At the DD-RSH-CAM level, Ag<sub>2</sub>In<sub>2</sub>SSe<sub>3</sub> (C2, no. 5) shows a calculated band gap of 1.4 eV.